Simulation summary

| compound | space group | system | theory | result |
|---|---|---|---|---|
| In2NiO6Sn | P-6m2, no. 187 | +3.6% biaxial strain in the (0001) plane | DFT-PBEsol | cell parameter a 3.630 Å; unit-cell edge length c 11.23 Å; calculated density 6.519 g cm⁻³; average nearest-neighbour interatomic distance 2.011 Å; minimum first-shell coordination distance d_min of In 2.188 Å; distance from In to its farthest first-shell neighbor 2.455 Å |
| KLaO6Ti2 | I-42m, no. 121 | - | DFT-r2SCAN | calculated density 5.157 g cm⁻³; average nearest-neighbour interatomic distance 2.091 Å; cell parameter a 5.499 Å; unit-cell edge length c 7.876 Å; average Ti-site bond length (6 nearest neighbors) 1.965 Å |